compound	symmetry	system	method	remark	result
cadmium sulfide (CdS)	F-43m, cubic	in shear on (111) along [11-2], other stresses relaxed	DFT-r2SCAN	-	Cd-S bond length (most elongated bond of this type) under a shear strain of 38.5% 2.585 Å; Cd-S bond length (most elongated bond of this type) under a shear strain of 42% 2.593 Å; Cd-S bond length (most elongated bond of this type) under a shear strain of 43.5% 2.597 Å; Cd-S bond length (most elongated bond of this type) under a shear strain of 45.5% 2.603 Å; Cd-S bond length (most elongated bond of this type) under a shear strain of 49% 2.612 Å
gaseous Mg(OEt)2	-	name: diethoxomagnesium	r2SCAN-D4//ωB97X-D3(BJ)	not checked against measurements; this method's vertical and adiabatic electronic energies are in an impossible order, so at least one is poor	vertical ionisation energy (VIE) 8.35 eV; adiabatic IE 8.37 eV
corundum (Al2O3)	-	Ru-on-Al substitution, charge +1, spin 1, about C1 symmetry, nucleus: Al with 6 O at 1.83 to 2.02 Å, 2.85 Å from the atom with the most spin	r2SCAN on HSE06 geometries	-	quadrupole coupling constant CQ(²⁷Al) -2.61 MHz; net spin within the atom's Voronoi cell 0.003 electrons
a-In–Ga–Zn–O with cation ratio In:Ga:Zn = 1:2:1	-	O atom (bonded to 2 In and 2 Zn at 2.00 to 2.30 Å), defect-free, quenched sample 6	LAK on r2SCAN geometries	such values missed their lab check; a learned potential made the glass	C_Q (e²qQ/h) of ¹⁷O 1.59 MHz
OH-covered 4H-SiC (0001) face (one OH per topmost silicon atom)	-	N atom (in C6H18N3Ti; bonded to 2 C and Ti; one of 3 alike) of the adsorbed product of the step O-H* + Ti(NMe2)4 → O-Ti(NMe2)3* + HNMe2, coverage 1.02 per nm²	r2SCAN ΔSCF on r2SCAN+rVV10 geometries	its lab check passed, but had no case like this; an idealized termination; the product may have lower forms	N 1s binding energy (referenced to the vacuum level of the adsorbate-free surface, calibrated to one measured line) 402.80 eV
the reaction Al(N(CH3)2)2(Cp)* → Al(N(CH3)2)2* + (Cp)* on Al-terminated Ni2Al3(10-11)	-	-	rev-vdW-DF2	this method missed its lab check; an adsorbate's ring lies on the surface, and has nearly left its metal	energy barrier for the surface reaction from the adsorbed initial state 0.57 eV
the reaction CH3CH(CH3)OH* → CH3C(CH3)OH* + H* on Mo(110) precovered with 5.3 Br per nm²	-	1.12 nm² cell	RPBE//rev-vdW-DF2	the layer rearranges into a higher form than its reference, and a lower one may exist	apparent activation energy relative to the gas-phase reactant 1.99 eV; ΔΔE_TS (covered − clean, each vs. gas phase) 1.02 eV
RhCl(PF3)2 adsorbed on Rh(211) with a precoverage of 7.3 CO nm⁻²	-	1.78 nm² cell	RPBE//rev-vdW-DF2	the same calculation in rev-vdW-DF2 missed its lab check on clean surfaces; it may split as it lands	E_ads (negative if bound) -0.24 eV